Simulation summary

LaS₄Sc₂(0 0 1) slab in Cmcm
functional: DFT (r2SCAN)
surface energy: 0.80 J/m2

Cs₂IPrTe₂ in P3̄m1
functional: DFT (r2SCAN)
formation energy: -1.69 eV/atom

O₅Sc₂Sr₂ in C2/m
functional: hybrid DFT (HSE06)
calculated least direct gap: 5.29 eV

Al₁₆Br₁₁I₁₃P₈ in P1, I-site Te (TeI)
functional: the study of a defect in DD-RSH-CAM (with r2SCAN's lattice and size correction)
defect's donor level by DD-RSH-CAM, below the conduction-band bottom: 2.99 eV
defect's acceptor level by DD-RSH-CAM, above the valence-band top: 1.50 eV
defect's deepest level by DD-RSH-CAM, from the nearer band edge: 1.50 eV

Rb2Os2O9 in C2/m
functional: DFT (r2SCAN)
mass that the first step gives off as O2: 0.8 %

Ni5Pt3 in R-3m
functional: DFT (r2SCAN)
remark: the magnetic order is undecided
net magnetic moment: 0.65 μB/atom

Cs₄Cu₂Ga₂Li₄S₃Se₅ in C2
functional: HSEsol
formation energy: -1.18 eV/atom

BBe₂GeN₅Si in C2
functional: DFT (r2SCAN)
density: 4.08 g/cm³
energy above competing phases: 102 meV/atom
cohesive energy: 5.67 eV/atom

CaCu₄P₂ in P4₂/mnm
functional: DFT-PBEsol
calculated band gap: 0.00 eV

Ni₁₁P₄Ru in P1, no spin
functional: DFT (r2SCAN)
formation energy: -0.41 eV/atom

Rb2Ca3Si4Te4O24 in R-3, (0001) surface
functional: HSE06, as a correction to r2SCAN+rVV10
ionisation energy by HSE06: 3.49 eV
electron affinity by HSE06: -1.89 eV

C₂MgN₄Zn in I2₁2₁2₁
functional: DFT (r2SCAN)
net magnetic moment: 0.00 μB/atom

ilmenite lithium metaniobate
functional: hybrid DFT (HSE06)
formation energy: -2.63 eV/atom
measured: LiNbO3 (hexagonal, R3c): formation enthalpy -1365.2 kJ/mol (298 K)

As₃FePt₃Sb₃Te₂ in P2₁
functional: r2SCAN+rVV10
formation energy: -0.40 eV/atom

I₂NiSe₆(1 1 1) slab in P1̄
functional: the study of adsorption in HSE06+D4 (starting from r2SCAN+rVV10's structures)
adsorption energy of CO by HSE06+D4: -0.16 eV

AsBi₇O₁₂ in Pm
functional: DFT (r2SCAN)
formation energy: -1.27 eV/atom

AsCu₃Ga₂P₁₂Si₅Zn in P1
functional: DD-r2SCANH with spin-orbit coupling
calculated band gap: 1.18 eV

As₄CsIr₄LaRu₄Si₄Sr₂ in P4mm
functional: DFT (r2SCAN)
density: 8.52 g/cm³
energy above competing phases: 32 meV/atom
cohesive energy: 5.43 eV/atom
states at Fermi level: 0.34 per eV per atom

CaNd₃O₁₂Ru₄ in Pm, neutral vacant O site (VO), O-rich
functional: DFT (r2SCAN)
formation energy: 4.11 eV

Cs₂N₂O₂Sc₃ in P3̄m1
functional: r2SCAN+rVV10
net magnetic moment: 0.00 μB/atom

Al₄O₉Zn₃ in R3m
functional: hybrid DFT (HSE06)
net magnetic moment: 0.00 μB/atom

Fe₅Sb₄Ti₄ in P4̄3m, compare: mixture
functional: RPBE against the same mixture relaxed again
energy in RPBE above the mixture of its competing phases: -26 meV per atom

Ag₃NaO₁₂Ta₄(101̄0) slab in R3c
functional: DFT (r2SCAN)
surface energy: 1.08 J/m2

Sb₃TeTi₄ in P6₃/mmc
functional: DFT (r2SCAN)
bulk modulus: 85 GPa

MoN₆Ti₅ in P4/mmm
functional: DFT (r2SCAN)
volume: 9.6 Å³/atom

In4SbAsP2 in Pc, (210) surface
functional: r2SCAN+rVV10
surface energy: 0.63 J/m2

CoMn₂SiV₄(0001) slab in R3̄m
functional: DFT (r2SCAN)
work function: 4.51 eV

Ge₂₀Si₃ in Pm3̄n
functional: hybrid DFT (HSE06)
volume: 25.4 Å³/atom

Cs3Sr2Ni8Ge8 in P4/mmm
functional: r2SCAN+rVV10
formation energy: -0.25 eV/atom

HfMg₂O₆Ti in R3
functional: DFT (r2SCAN)
formation energy: -3.35 eV/atom

CuMgO₁₀Se₄ in P1̄
functional: r2SCAN+U+rVV10
formation energy: -1.15 eV/atom

HgO₂Pd in P2₁/c
functional: r2SCAN+rVV10
formation energy: -0.53 eV/atom